Computed values

When an isolated slab with 8 metal-atom layers built from bulk P21/c HfO2 in the (011) orientation (3 O replaced by NH on each surface per 37 Å² cell) is calculated with r²SCAN+rVV10 (remark: not checked against measurements; sensitive to the arrangement of H; the k-mesh can miss a band edge), the energy from the valence band maximum to the vacuum level (average of both surfaces) is 5.38 eV, the electron affinity E_vac − E_C (avg. of both sides) is 1.38 eV and the theoretical bandgap (counting any surface states) is 4.01 eV.
We ran HSE06 on r²SCAN+rVV10 geometries on a free-standing (100) slab of polar orthorhombic (Pca21) ZrO2 with 6 cation layers (c as the polar axis, uptake of 2 NH3 per surface in a 26 Å² cell) (remark: this method missed its lab check; sensitive to the arrangement of H; the k-mesh can miss a band edge) and found that its IE from the bulk valence band edge (two-face mean) is 4.99 eV.
We ran r²SCAN+rVV10 on an unsupported (211) nanosheet comprising 5 cationic layers of antipolar Pbca-Hf0.5Zr0.5O2 (indexed using lattice parameters 10.0, 5.2 and 5.1 Å, alternating planes of hafnium and zirconium, uptake of 4 H2O per 90 Å² cell on each face) (remark: the same calculation in HSE06 missed its lab check; sensitive to the arrangement of H; the k-mesh can miss a band edge) and found that its ionisation energy from the bulk band edge (face with the higher vacuum level) is 6.80 eV and its E_vac − E_VBM(bulk) on the side with the lower vacuum level is 6.43 eV.
When a free-standing brookite TiO2(001) slab with 6 cation layers (planes indexed using lattice constants 9.2, 5.4, 5.1 Å, after adsorption of 1 H2O on each face of the 50 Å² cell) is calculated with r²SCAN+rVV10 (remark: the same calculation in HSE06 missed its lab check; sensitive to the arrangement of H; the k-mesh can miss a band edge), the IE from the bulk valence band edge (two-face mean) is 7.56 eV.